First-principles data

r2SCAN on HSE06 geometries run on cubic gallium phosphide, Au replacing Ga (AuGa), charge -1, spin 1/2, about Cs symmetry, nucleus: P with 4 Ga at 2.35 to 2.37 Å, 3.84 Å from the atom with the most spin finished: net unpaired spin inside the atomic Voronoi polyhedron = 0.019 electrons
PBEsol on HSE06 geometries run on beta-silicon nitride, Si–B complex (SiN–BSi), charge +1, spin 1/2, on the N site with 3 Si at a mean 1.73 Å, about C1 symmetry, nucleus: Si with 4 N at 1.72 to 1.75 Å, 4.04 Å from the atom with the most spin finished: net unpaired spin inside the atomic Voronoi polyhedron = 0.012 electrons
DD-PBE0 on HSE06 geometries run on monoclinic hafnium oxide, Zr–La complex (ZrHf–LaHf), charge +2, spin 3/2, about C1 symmetry, nucleus: La with 7 O at 2.34 to 2.42 Å, part of the defect, 4.31 Å from the atom with the most spin finished: net unpaired spin inside the atomic Voronoi polyhedron = 0.040 electrons
DD-PBE0 on HSE06 geometries run on 4H-SiC (space group P63mc), Sc on Si's site next to vanadium (V, which isn't a vacancy) on Si's site, 4H polytype, charge -1, spin 1/2, on the quasi-cubic site of Si and the quasi-cubic site of Si, about C1 symmetry, nucleus: Sc with 4 C at 2.10 to 2.14 Å, part of the defect, 3.09 Å from the atom with the most spin finished: net unpaired spin inside the atomic Voronoi polyhedron = -0.006 electrons
r2SCAN on HSE06 geometries run on diamond cubic Si (space group Fd-3m), Au on Si's site next to In on Si's site, charge -1, spin 1/2, about Cs symmetry, nucleus: Si with 4 Si at 2.35 to 2.37 Å, 2.36 Å from the atom with the most spin, mean of 2 alike finished: net unpaired spin inside the atomic Voronoi polyhedron = 0.033 electrons
PBEsol on HSE06 geometries run on cubic indium phosphide (space group F-43m), Cd–C complex (CdIn–CP), charge -1, spin 1/2, about C3v symmetry, nucleus: In with 1 C at 2.23 Å and 3 P at 2.59 to 2.61 Å, 2.23 Å from the atom with the most spin, mean of 3 alike finished: net unpaired spin inside the atomic Voronoi polyhedron = -0.001 electrons
DD-PBE0 on HSE06 geometries run on HfZrO4 (HZO) (space group Pc), Sc–N complex (ScHf–NO), polar orthorhombic phase, Hf and Zr in alternate (001) planes, charge +1, spin 1/2, on the O site with 2 Hf and 1 Zr at a mean 2.11 Å, about C1 symmetry, nucleus: Sc with 6 O at 2.00 to 2.27 Å and 1 N at 2.08 Å, part of the defect, 2.08 Å from the atom with the most spin finished: net unpaired spin inside the atomic Voronoi polyhedron = 0.001 electrons
r2SCAN on HSE06 geometries run on C (carbon) (space group Fd-3m), substitutional Zr (ZrC), charge +1, spin 1/2, about Cs symmetry, nucleus: C with 3 C at 1.46 to 1.53 Å and 1 Zr at 1.90 Å, with the most spin, mean of 2 alike finished: net unpaired spin inside the atomic Voronoi polyhedron = 0.218 electrons